First-principles data

r²SCAN gives LaZrCu (space group Cmcm) a quadrupole coupling size (Zr) of 23.2 MHz, a highest NQR line (Zr) of 6.37 MHz, a field gradient Vzz (Cu) of 0.90 ×10²¹ V/m², a field gradient's asymmetry (Cu) of 0.10, a quadrupole coupling size (Cu) of 4.80 MHz and a highest NQR line (Cu) of 2.41 MHz.